Simulation summary

scalar-relativistic LDA gives an isolated pair of neutral Hf and Au atoms (lowest electronic state found, spin-unrestricted) (remark: unlike r2SCAN's) a net number of unpaired electrons at 0.8 Å of 1, a net number of unpaired electrons at 1.4 Å of 1 and a net number of unpaired electrons at 1.5 Å of 1.
r2SCAN + T-matrix and Boltzmann transport predicts that Er on Si's site in zinc-blende GeSi (F-43m) (ordered model, charge +1, Er relaxed off the site, no free-carrier scattering, 1e20 defects/cm³) (remark: this method missed its lab check on dopants that give free carriers; rough, as its electronic state depends on the k-points; the real, disordered material conducts heat much less well; sensitive to a small gap between the defect's levels) has a lattice contribution to thermal conductivity at 300 K including boundary scattering with Lb = 20 nm of 6.41 W/m-K, a lattice contribution to thermal conductivity at 300 K including boundary scattering with Lb = 100 nm of 11.0 W/m-K and a lattice contribution to thermal conductivity at 300 K including boundary scattering with Lb = 1000 nm of 15.3 W/m-K.
r2SCAN+rVV10 predicts that the reaction Ru(dmbd)(CO)3 → Ru(dmbd)(CO)2* + CO (Ru(dmbd)(CO)3 = tricarbonyl(2,3-dimethylbutadiene)ruthenium) at a full inhibitor layer of bis(dimethylamino)dimethylsilane (bound by SiMe2(NMe2)2 + H* → SiC4H12N* + C2H7N; 2.1 per nm²) on amorphous SiO2 with 4.1 OH per nm² (1.45 nm² cell) (remark: one patch of a glass that a learned potential made; the slab has a lower form) has a reacting Ru–O bond distance at the saddle point of 2.69 Å and a reacting Ru–C bond distance at the saddle point of 3.08 Å.
rev-vdW-DF2 predicts that one Ir atom on free-standing monolayer 1H-TaS2 with O in place of one S of the upper face (at the transition state for passing through) has an out-of-plane position relative to the sheet center plane of 1.01 Å, an Ir Bader charge of -0.13 e, a Hirshfeld magnetic moment of Ir of 0.00 Bohr magnetons, a total spin magnetic moment of 0 Bohr magnetons, a minimum Ir–S separation of 2.28 Å and a minimum Ir–Ta separation of 2.53 Å.
ωB97M-V//r2SCAN+rVV10 predicts that SiMe3(NMe2) adsorbed on bare monoclinic HfO2(001) (intact molecule, surface coverage 0.95 nm^-2) (remark: not checked against measurements; the surface is metastable, as it has a lower form; a bond of the surface opens) has an E_slab+ads − E_slab − E_ads,free of -1.71 eV.
LAK on r2SCAN geometries gives an O atom (neighbours Ga at 1.79 Å (which has 3 O), Ga at 1.99 Å (5 O), In at 2.14 Å (5 O); 2.1 Å from the defect) at an O vacancy (charge +1; the missing O was bonded to 2 Ga and 1 Zn; nearest metals Zn at 2.0 Å, Ga at 2.3 Å, Ga at 2.4 Å, Ga at 3.0 Å and In at 3.4 Å) in amorphous multicomponent oxide with In, Ga and Zn cations in a mole ratio of 1:3:2 (remark: a learned potential made the glass; this form is never the stable one in HSE06) an integrated s spin density within the atom's PAW sphere of 0.008 electrons and a l = 1 projected spin population in the atom's PAW augmentation sphere of 0.070 electrons.
r2SCAN on r2SCAN+rVV10 geometries predicts that a free-standing (110) film of 6 cation layers cut from tetragonal (P42/nmc) Hf0.5Zr0.5O2 (indexed on a 3.6 × 3.6 × 5.2 Å cell, Hf and Zr in alternate planes, with 3 H2O taken up on each face per 26 Å² cell) (remark: not checked against measurements) has an energy with respect to the bulk monoclinic (P21/c) phase and isolated H₂O at 0 K of -48.4 meV per cation and a parent-crystal ΔE vs. bulk monoclinic (P21/c) of 114.1 meV per cation.
dielectric-dependent range-separated hybrid r2SCAN gives substitutional rhenium on the tungsten sublattice of a suspended 2H-WSe₂ monolayer at 2% compressive biaxial strain a ground-state charge for electron chemical potential at midgap of 1 e, a highest stable charge state of 1 e and a lower end of the range of stable charges of -1 e.
r2SCAN+rVV10 gives Pca2₁ ZrO₂ with 6.25% Ga on cation sites, compensated by vacancies on 1.56% of O sites ((111) film, biaxial strain ε = +2%, one quasi-random cation arrangement in a Zr₃₀Ga₂O₆₃ cell) an average Z*_Born(Ga) of 3.49 e, an average Z*_Born(Zr) of 5.33 e and an average Z*_Born(O) of -2.65 e.
r2SCAN+rVV10 with PBEsol's Born charges and ε∞ predicts that perovskite KNbO3 ((001) film at 0% biaxial strain, space group R3m, pseudocubic axes a ≤ b, single domain at 0 K and fixed strain) (remark: this method missed its lab check; the cell is polar, so this may be a frozen ferroelectric's response) has a large-signal εr (E ⊥ film plane, ±1 MV/cm) of 44.4, a field-induced polarization perpendicular to the film at 1 MV/cm, for the stiffer field polarity of 3.19 μC/cm2 and an out-of-plane Wst at 1 MV/cm (stiffer field polarity) of 1.52 J/cm³.
HSE06 on r2SCAN geometries predicts that a Zn atom (neighbours O at 1.98, 2.02, 2.07, 2.09 and 2.26 Å; nearest metal Zn at 2.87 Å; 4.93 Å from the defect) at an O vacancy (charge +1; the missing O was bonded to 1 In and 2 Ga; nearest metals In at 1.4 Å, Ga at 1.8 Å, Ga at 3.2 Å, Ga at 3.3 Å and Ga at 3.4 Å) in amorphous In-Ga-Zn oxide (In:Ga:Zn = 1:4:1) (remark: a learned potential made the glass; this form is never the stable one in HSE06) has an integrated s spin density within the atom's PAW sphere of 0.003 electrons, a l = 1 projected spin population in the atom's PAW augmentation sphere of 0.002 electrons and a d-projected spin population within the atomic PAW sphere of 0.002 electrons.
scalar-relativistic CCSD(T) predicts that a homonuclear pair of neutral rhodium atoms in isolation (head-on impact, CM-frame energies, lowest electronic state obtained) (remark: not checked against measurements) has a classical turning point at 1 eV of 1.758 Å, a classical turning point at 3 eV of 1.688 Å, a classical turning point at 10 eV of 1.552 Å, a classical turning point at 30 eV of 1.368 Å, a classical turning point at 100 eV of 1.130 Å and a classical turning point at 300 eV of 0.913 Å.
PBE0-D3(BJ)//ωB97X-D3(BJ) gives the gas-phase dissociative ionization e⁻ + AlHEt → AlH + C2H5⁺ + 2 e⁻ (remark: not checked against measurements) an Eth (thermochemical, 0 K) of 9.97 eV.
optB88-vdW//rev-vdW-DF2 gives CH₂CH* + O* -> C₂H₂* + OH* on Mo (110) (remark: the same calculation in rev-vdW-DF2 missed its lab check; a lower path, on which other bonds change too, may exist) an activation energy Ea (reference: reactants adsorbed separately) of 1.39 eV.
DFT-r2SCAN predicts that an In atom (neighbours O at 2.13, 2.16, 2.16, 2.19, 2.22 and 2.27 Å; nearest metal In at 3.08 Å; 3.82 Å from the defect) at an O vacancy (charge +1; the missing O was bonded to 2 In and 2 Zn; nearest metals Zn at 2.2 Å, In at 2.2 Å, In at 2.3 Å, Zn at 2.5 Å and Zn at 3.5 Å) in amorphous multicomponent oxide with In, Ga and Zn cations in a mole ratio of 2:1:1 (remark: not checked against measurements; a learned potential made the glass; it may ionize in a larger cell; this method's Ga and In couplings were 30 to 70% too small in two measured radicals; the isotropic part lacks core polarization; this form is never the stable one in HSE06) has an isotropic ¹¹⁵In HFCC of 103 MHz, a smallest-magnitude eigenvalue of the In-115 hyperfine matrix of 102 MHz, a principal value of A(¹¹⁵In) with the second-largest magnitude of 103 MHz and a largest-magnitude principal value of the ¹¹⁵In hyperfine tensor of 103 MHz.
DFT-PBEsol predicts that polar orthorhombic (Pca21) Hf0.5Zr0.5O2 with N on 6.25% of the anion sites and compensating vacancies on 3.12% of the O sites (stress-free, one quasi-random Hf16Zr16O58N4 cell, single domain, axis 1 the long one and 3 along the polarization as counted from fluorite) (remark: not checked against measurements) has an elastic stiffness coefficient c11 (Voigt notation) of 351 GPa, an elastic stiffness coefficient c22 (Voigt notation) of 407 GPa, an elastic stiffness coefficient c33 (Voigt notation) of 403 GPa, an elastic stiffness coefficient c23 (Voigt notation) of 139 GPa, an elastic stiffness coefficient c13 (Voigt notation) of 111 GPa and an elastic stiffness coefficient c12 (Voigt notation) of 142 GPa.
scalar-relativistic MP2 predicts that an isolated He⁰–Fe⁰ atom pair (lowest-energy state found, classical scattering from the repulsive branch, as a function of c.m. collision energy) (remark: not checked against measurements) has a transport cross section at 100 eV of 1.14 Å², a transport cross section at 300 eV of 0.552 Å², a transport cross section at 1000 eV of 0.221 Å² and a transport cross section at 3000 eV of 0.0760 Å².
DFT-HSE06 predicts that a substitutional F impurity at the O site adjacent to a Ge monovacancy in tetragonal germanium oxide (charge -2, spin 1/2, about Cs symmetry, nucleus: Ge with 6 O at 1.74 to 1.97 Å, 1.91 Å from the atom with the most spin) (remark: the isotropic part lacks core polarization) has an isotropic component of the germanium-73 hyperfine tensor of 10.3 MHz and a ⁷³Ge axial hyperfine parameter b (defined by A∥ = a + 2b) of 0.34 MHz.
optB88-vdW//rev-vdW-DF2 gives the gas-to-solid reaction forming one NiSi₂(s) from Ni(CO)₄(g) and 2 SiH₂I₂(g), with 4 CO(g), 2 H₂(g) and 2 I2(g) as by-products (remark: this method missed its lab check, putting depositions too far uphill) a ΔE_elec of reaction of 4.28 eV, a thermodynamic driving force as ΔG of reaction at 200 °C, each gas at 1 bar of 1.14 eV, a thermodynamic driving force as ΔG of reaction at 300 °C, each gas at 1 bar of 0.54 eV and a thermodynamic driving force as ΔG of reaction at 400 °C, each gas at 1 bar of -0.05 eV.
CCSD(T)//ωB97X-D3(BJ) gives the Cl⁻ + MoCl₂⁺ ion-pair channel of gas-phase MoCl₃ under electron impact (remark: not checked against measurements) an Eth (thermochemical, 0 K) of 9.03 eV.
harmonic transition-state theory on optB88-vdW//rev-vdW-DF2 predicts that the reaction CH3NH2* → CH3NH* + H* on Si-terminated C54-TiSi2(111) (remark: the same calculation in rev-vdW-DF2 missed its lab check on barriers) has a log10 of the forward rate coefficient in s⁻¹ at 200 °C of 5.5, a log10 of the forward rate coefficient in s⁻¹ at 300 °C of 6.7, a log10 of the forward rate coefficient in s⁻¹ at 400 °C of 7.6, a base-10 logarithm of the per-site reverse rate constant in s⁻¹ at 300 °C and unit coverages of 2.7 and a log10 γ at 300 °C, γ = reaction probability per gas-surface collision of -3.3.
rev-vdW-DF2//r2SCAN+rVV10 predicts that Ti(OiPr)4 adsorbed on bare bixbyite Y2O3(111) (coverage 0.52 per nm², intact) (remark: not checked against measurements) has an E_slab+ads − E_slab − E_ads,free of -3.20 eV.
ωB97M-V//r2SCAN+rVV10 gives H2O adsorbed on GaN(0001), with OH on three in four of the top Ga atoms and H2O on the rest (coverage 0.95 per nm², intact) (remark: not checked against measurements; the slab has an unscreened polarization field; the surface is metastable, as it has a lower form; a bond of the surface opens) an E_slab+ads − E_slab − E_ads,free of -0.63 eV.
r2SCAN+rVV10 predicts that the band of the C-H stretch of CH3 bonded to N (mixed with the antisymmetric C-H stretch of CH3 bonded to N; the 2nd highest in wavenumber of 3 such; 3 modes per cell) at the reacting site after the step N-H* + Hf(NMe2)4 → N-Hf(NMe2)3* + HNMe2 on (0001) surface of β-Si₃N₄ bearing 6.0 NH₂ and 6.0 NH per square nanometer (1.5 nm² surface cell) (remark: such values missed their lab check in r2SCAN+rVV10; the product may have lower forms) has an ω_harm (intensity-weighted mean) of 2948 cm^-1, a fundamental frequency in the Morse oscillator model of 2818 cm^-1 and a harmonic frequency ω of the deuterated analog (D for H) of 2177 cm^-1.
rev-vdW-DF2 predicts that solid Zr(C13H14)(OMe)(Me) (C13H14 has SMILES CC(C)(c1ccc[cH-]1)c1ccc[cH-]1) (molecular crystal, space group P21/c, 4 formula units per primitive cell) has a ⟨Zr–O⟩ of 1.951 Å, a ⟨Zr–C⟩ of 2.514 Å, a shortest H···H contact between neighboring molecules of 2.04 Å, a shortest intermolecular C···H distance of 2.73 Å and a shortest intermolecular O···H distance of 2.53 Å.
rev-vdW-DF2//r2SCAN+rVV10 predicts that ZrCp(NMe2)3 adsorbed on bare amorphous InGaZnO4 (coverage 0.86 per nm², reacted: split into ZrC9H17N2 (on O and Zn) and C2H6N (on Ga), 1 Zr-N bond opened) (remark: not checked against measurements; one small patch, and a learned potential made the glass; other products may be lower) has a reactive adsorption energy from the gas (negative if exothermic) of -3.35 eV.
r2SCAN+rVV10 gives CH3 adsorbed on bare TiN(100) (coverage 0.86 per nm², intact) a Bader charge on the adsorbate (net, positive for electron loss) of -0.55 e, a change in surface work function due to the adsorbate of 0.46 eV and a size of the Hirshfeld-partitioned spin moment on the adsorbed species of 0.00 Bohr magnetons.
r2SCAN-D4//ωB97X-D3(BJ) gives gaseous ZrBr2 (name: zirconium dibromide) (remark: not checked against measurements; a ground state's spin is unsure) an electron affinity (adiabatic) of 1.19 eV and a VDE of the anion of 1.23 eV.
LAK on r2SCAN geometries predicts that an O atom (bonded to 1 Ga and 3 Zn; 3.15 Å from the defect) at interstitial H (charge +1; as a hydroxyl; nearest metals Zn at 2.4 Å, Zn at 2.4 Å, Zn at 2.6 Å, Zn at 2.8 Å and Zn at 2.8 Å) in amorphous ternary oxide containing gallium and zinc in a mole ratio of 1 to 5 (remark: such values missed their lab check; a learned potential made the glass; includes a lasting rearrangement of the glass) has a ¹⁷O C_Q of 1.98 MHz.
optB88-vdW//rev-vdW-DF2 predicts that HCl(ads) on Ru(0001) (remark: the same calculation in rev-vdW-DF2 missed its lab check; some starts fell apart, so it may be short-lived) has a chemisorption or physisorption energy (negative if bound) of -0.37 eV.
ωB97M-V/SMD//B3LYP-D4 gives the second intermediate in the aqueous oxidation of the Si-Si bond of Si(SiH3)(OH)2-SiH3 (a cluster model of silicon) by H2O2 (3 further explicit waters, etchant at 1 mol/L, multistep oxidation; at this point: adduct) a Wiberg bond index (WBI) for the Si-Si bond to the departing group of 0.91, an IAO net charge q(Si) of the central atom of 1.04 e and an IAO charge on the leaving Si of 0.34 e.
PBE0-D3(BJ)/SMD//B3LYP-D4 gives the transformation of H₃PO₄ + Ge(OH)₂(GeH₃)₂ into P(O)(OH)₂(OGe(OH)₂(GeH₃)) + GeH₄ with H2O as the solvent (non-ionized species at 1 mol·L⁻¹ in pure water, solvent not modeled explicitly) (remark: checked against only a few measurements) a reaction free energy at 25 °C of -23.5 kJ/mol.